Calculations on tricarbonyl(trimethylenemethane)ruthenium adsorbed on OH-terminated monoclinic HfO2(-111) (2.3 terminal and 2.3 bridging OH nm⁻²) (1.31 nm² supercell, gas pressure 10 Pa) with transition-state theory on ωB97M-V//r2SCAN+rVV10 (remark: not checked against measurements) yield a log10 of the equilibrium fractional coverage by the intact molecule, ignoring reactions (250 °C) of -5.6.
With transition-state theory on optB88-vdW//r2SCAN+rVV10, we obtain for the reaction Ru(EtCp)2 → C14H17Ru* + H* (by C-H scission; Ru(EtCp)2 = bis(ethylcyclopentadienyl)ruthenium) at a full inhibitor layer of imidazole (bound by imidazole → C3H3N2* + ½ H2; 4.4 per nm²) on clean ruthenium (0001) surface (1.57 nm² supercell, gas pressure 10 Pa) (remark: not checked against measurements; assumes that the H is carried off; the inhibitors move aside, over an unknown barrier; the top may be a constrained point on the way into the layer; with estimated vibrations) a log10 of the net rate per site in s⁻¹, ignoring competing reactions (150 °C) of -11.4, a log10 of the net rate per site in s⁻¹, ignoring competing reactions (250 °C) of -9.6 and a log10 of the net rate per site in s⁻¹, ignoring competing reactions (350 °C) of -8.3.
Calculations on the reaction MoCl5 → MoCl4* + Cl* at a full inhibitor layer of pinacolborane (bound by HBpin → BC6H12O2* + ½ H2; 2.7 per nm²) on bare W(110) (1.48 nm² cell, gas at 10 Pa) with transition-state theory on optB88-vdW//r2SCAN+rVV10 (remark: not checked against measurements; each molecule is taken to wait as the bound ion; from a constrained structure, not a true saddle; the adsorbed precursor is ionized, so this holds only at about one per cell; the inhibitors move aside, over an unknown barrier; the rate leaves out the wait in a deeper state, so may be far too fast; the top may be a constrained point on the way into the layer; with estimated vibrations) yield a Arrhenius activation energy of the reaction from the adsorbed state (400 °C) of 1.36 eV and a log10 of the rate constant of the reaction from the adsorbed state in s⁻¹ (400 °C) of 2.0.
Calculations on the reaction Ru(EtCp)(NC4H4) → C11H12NRu* + H* (by C-H scission, on the surface's metal atoms; Ru(EtCp)(NC4H4) = (ethylcyclopentadienyl)(pyrrolyl)ruthenium) at a full inhibitor layer of acetic acid (bound by AcOH → C2H3O2* + ½ H2; 5.6 per nm²) on bare TiN(100) surface (surface cell area 1.78 nm²) with optB88-vdW//r2SCAN+rVV10 (remark: not checked against measurements; from a constrained structure, not a true saddle; its electronic state is in doubt) yield a transition-state energy (relative to the separated reactants) of 3.71 eV, an activation barrier (from the adsorbed state) of 4.44 eV and a shift of the transition-state energy by the inhibitor (inhibited less uninhibited surface, each at its best site) of 4.29 eV.
Calculations on bis(cyclopentadienyl)ruthenium adsorbed on α-cristobalite SiO2(101) with 4.9 Cl per nm² (1.63 nm² cell, gas at 10 Pa) with transition-state theory on HSE06-D3(BJ)//r2SCAN+rVV10 (remark: not checked against measurements) yield a log10 of the equilibrium fractional coverage by the intact molecule, ignoring reactions (250 °C) of -7.9.